First-principles data

DFT (PBE) run on orthorhombic AuCoMn2P2 (Pmn2_1, orthorhombic) finished: net magnetization = 1.2 μ_B/atom
DFT (LDA) run on rhombohedral CdPbS2 (R-3m, rhombohedral) finished: volume = 22 Å³/atom
WC run on delafossite copper aluminum oxide (R-3m, rhombohedral), -1.6% equibiaxial strain in (0001) finished: me* = 0.64 m₀
DFT (PBE) run on high-temperature hexagonal cesium copper trichloride, at p = 0.5 GPa finished: net magnetization = 0.2 μ_B/atom
DFT (LDA) run on orthorhombic VWZr (Imma, orthorhombic) finished: volume = 17 Å³/atom
PBE+U run on monoclinic Cr2F2O4Se (C2/c, monoclinic) finished: net magnetization = 0.0 μ_B/atom
PET-MAD-S 1.6 (machine-learned potential) run on SnGeO4 (Cmmm), +3% uniaxial strain along [100] finished: energy difference ΔE with respect to the unstrained lattice = 10.15 meV per atom, axial stress under uniaxial loading (tensile positive) = 9.936 GPa
DFT (PBE) run on trigonal silicon carbide (P3m1, trigonal), at p = 3 GPa finished: volume change = -1.358 %
DFT (r2SCAN) run on orthorhombic AgCu2Pt (Pmm2, orthorhombic) finished: D(E) averaged from about 0.2 eV below to about 0.2 eV above EF = 0.324 states/eV per atom, mean Fermi speed = 7.332 10⁵ m/s
DFT (PBE) run on Ca2PbSnO6 (C2/m) finished: me* = 0.41 m₀
DFT (PBE) run on tetragonal Cu2NiZn (P4/mmm, tetragonal) finished: D(E) averaged from about 0.2 eV below to about 0.2 eV above EF = 0.295 states/eV per atom, mean Fermi speed = 6.125 10⁵ m/s
HSE06@PBE run on molybdenum ditelluride, freestanding sheet, +3.6% in-plane biaxial strain finished: computed energy band gap = 1.4 eV